First-principles data

We ran rVV10 on a neutral Br vacancy defect in AcBr2I in No. 63 (supercell size: 24 atoms, reference: pure elements) and found that its ΔE_f is 4.04 eV. When a neutral Ge vacancy defect (next to 3 Pd) in CuPdLa2Ge2 in No. 187 (supercell size: 24 atoms, reference: pure elements) is calculated with r²SCAN (remark: doubtful: the cell's symmetry or starting geometry may have kept it from a lower structure), the ΔE_f is 2.52 eV. When neutral Y on the Na site (site 1 of 2) in ScYNa2Se4 in No. 10 (supercell size: 32 atoms, reference: pure elements) is calculated with r²SCAN, the ΔE_f is -0.19 eV. When a neutral N vacancy defect (next to 2 Al and 2 Ga) in Al5Ga3N4P4 in No. 6 (supercell size: 32 atoms, reference: pure elements) is calculated with SevenNet-l3i5+D3(BJ) (machine-learned potential) (remark: doubtful: it relaxed to a cell whose proportions differ from the given one's by over 8%), the ΔE_f is 2.55 eV. When a neutral Pt vacancy (next to 12 Ni) in MnPt3Ni8 in P2/m (24-atom cell, from the pure elements) is calculated with PBEsol, the ΔE_f is 2.34 eV. When a neutral Ti vacancy (site 2 of 4) in ZrTi7N8 in Cmmm (32-atom cell, from the pure elements) is calculated with N12 (remark: doubtful: it includes the strain energy of another functional's geometry), the ΔE_f is 4.30 eV. We ran PBEsol on a neutral Ti vacancy defect in Ti2Ca2BaH14 in No. 139 (supercell size: 38 atoms, reference: pure elements) and found that its ΔE_f is 5.23 eV. We ran r2SCAN+SOC on a neutral Cu vacancy defect (site 2 of 3) in Sn3AlCu4La2 in No. 115 (supercell size: 30 atoms, reference: pure elements) and found that its ΔE_f is 0.69 eV. When a neutral O interstitial defect in AgLuCs2Br6 in No. 225 (supercell size: 30 atoms, reference: pure elements) is calculated with SevenNet-l3i5 (machine-learned potential), the ΔE_f is 0.13 eV. When neutral vanadium on the Ni site (site 5 of 5) in Ni14MnV in No. 123 (supercell size: 32 atoms, reference: pure elements) is calculated with PBEsol, the ΔE_f is -0.61 eV. We ran PET-OMat-S (machine-learned potential) on neutral Ir on the Cu site in Cu3IrMg2 in No. 166 (supercell size: 24 atoms, reference: pure elements) and found that its ΔE_f is 0.14 eV. We ran HSE06 on neutral Mg on the Rh site in AuRhMg2 in No. 123 (supercell size: 32 atoms, reference: pure elements) (remark: doubtful: it includes the strain energy of another functional's geometry) and found that its ΔE_f is 1.70 eV. We ran SevenNet-0+D3(BJ) (machine-learned potential) on neutral Si on the Ru site (site 3 of 5) in Ru4Ge3Si3 in No. 5 (supercell size: 40 atoms, reference: pure elements) and found that its ΔE_f is 1.35 eV. We ran MACE-MPA-0 (machine-learned potential) on a neutral Ru vacancy in RuCl2Br in Cc (32-atom cell, from the pure elements) (remark: doubtful: it includes the strain energy of another functional's geometry) and found that its ΔE_f is 1.24 eV. We ran r2SCAN+D4 on a neutral Ag vacancy defect (site 1 of 6) in Al5Ag6 in No. 8 (33-atom host supercell, Al-rich regime) (remark: doubtful: it includes the strain energy of another functional's geometry) and found that its ΔE_f is 0.68 eV. When a neutral Ni vacancy defect (site 2 of 2) in GaNi6Ta in No. 187 (supercell size: 24 atoms, reference: pure elements) is calculated with HSE06 (remark: doubtful: it includes the strain energy of another functional's geometry), the ΔE_f is 1.57 eV. When a neutral Pd vacancy defect (12-fold site) in SnPd4 in No. 43 (30-atom host supercell, Pd-rich regime) is calculated with HSE06 (remark: doubtful: it includes the strain energy of another functional's geometry), the ΔE_f is 1.00 eV. We ran PBEsol on the neutral Mo self-interstitial in Mo3N2 in No. 15 (30-atom host supercell, Mo-rich regime) and found that its ΔE_f is 6.52 eV. We ran r2SCAN-L on the neutral Hf self-interstitial in Ti3HfN in No. 31 (supercell size: 30 atoms, reference: pure elements) (remark: doubtful: it includes the strain energy of another functional's geometry) and found that its ΔE_f is 3.56 eV. We ran SevenNet-l3i5 (machine-learned potential) on a neutral Sc vacancy defect in IrSc3O6 in No. 148 (supercell size: 40 atoms, reference: pure elements) and found that its ΔE_f is 6.79 eV. We ran r2SCAN+rVV10 on neutral vanadium on the Cr site (next to 8 Cr) in Cr5V3 in No. 229 (32-atom host supercell, Cr-rich regime) and found that its ΔE_f is -0.49 eV. When a neutral S vacancy defect in Pt2SSe in No. 115 (supercell size: 32 atoms, reference: pure elements) is calculated with rev-vdW-DF2, the ΔE_f is 3.82 eV. When a neutral Ge vacancy defect (site 6 of 6) in Sn3Ge7Si2 in No. 5 (supercell size: 36 atoms, reference: pure elements) is calculated with LDA, the ΔE_f is 2.31 eV. We ran PBEsol on a neutral N vacancy defect (next to 1 Ca, 3 Y and 2 Zr) in Zr2Y3CaN6 in No. 12 (supercell size: 36 atoms, reference: pure elements) and found that its ΔE_f is 3.77 eV.